First-principles data

Compound & Symmetry & System & Theory & Remark & ΔH_f [eV per atom] \\
\hline
Ta3WSe8 & Cm & sheet, 1 layer & DFT (r2SCAN) & doubtful: it includes the strain energy of another functional's geometry & -0.82 \\
Pd1 W3 & Pm-3n, cubic & - & PET-OMat-S (machine-learned potential) & - & 0.21 \\
Cu2 Pd6 V1 & C2/m, monoclinic & - & DFT (r2SCAN) & doubtful: it includes the strain energy of another functional's geometry & -0.15 \\
Na4Lu4SeS7 & R3m & - & hybrid DFT (HSE06) & - & -1.98 \\
Co1 Ta1 V1 & Ima2, orthorhombic & - & WC & doubtful: it includes the strain energy of another functional's geometry & -0.17 \\
Zn2SiF8 & C2/m & - & PET-MAD-S 1.6+D3(BJ) (machine-learned potential) & - & -2.94 \\
Cs1 Na1 S2 Zn1 & C2/c, monoclinic & - & hybrid DFT (HSE06) & - & -1.13 \\
As1 Ba1 Ca1 P1 Sn1 & Cmc2_1, orthorhombic & - & DFT (r2SCAN) & - & -1.00 \\
Ga1 La1 Pd2 & R-3m, rhombohedral & - & DFT-PBEsol & - & -0.82 \\
Ba2 Ga3 Ge1 & P6/mmm, hexagonal & - & DFT-PBEsol & - & -0.55 \\
Ca1 Rh1 Si1 & P4/nmm, tetragonal & - & DFT (LDA) & doubtful: it includes the strain energy of another functional's geometry & -0.89 \\
Cu3 Pt4 & I4/mmm, tetragonal & - & SevenNet-l3i5 (machine-learned potential) & - & -0.15 \\
N2 O1 Sn1 Ti4 & P-6m2, hexagonal & - & hybrid DFT (HSE06) & doubtful: it includes the strain energy of another functional's geometry & -1.63 \\
Cl2 I1 Li2 Tl1 & I-42m, tetragonal & - & mBEEF & - & -1.59 \\
Bi1 C2 Ge1 Ti4 & P-6m2, hexagonal & - & vdW-DF2 & doubtful: it includes the strain energy of another functional's geometry & -0.52 \\
HfZrTi6Mn4 & I4/mmm & - & PET-OMat-S (machine-learned potential) & - & -0.17 \\
TaNb2Ge6 & C222 & - & hybrid DFT (HSE06) & doubtful: it includes the strain energy of another functional's geometry & -0.37 \\
La4 O2 Sn3 Sr2 & I4/mmm, tetragonal & - & MACE-MPA-0 (machine-learned potential) & - & -1.56 \\
Be2 Cu1 Ga1 S4 & I-42m, tetragonal & - & hybrid DFT (HSE06) & - & -0.92 \\
SrAu6Si & R-3m & - & DFT-PBEsol & - & -0.28 \\
Ir3 Rh1 Sc6 Sn2 & I4mm, tetragonal & - & DFT (r2SCAN) & - & -0.96 \\
Ga2 Ru3 V3 & R3m, rhombohedral & - & DFT (r2SCAN) & - & -0.44 \\
Au3Ag9Sn4 & P3m1 & - & DFT (r2SCAN) & - & 0.12 \\
Cs1 La1 S1 Te1 & P1, triclinic & - & hybrid DFT (HSE06) & - & -1.86 \\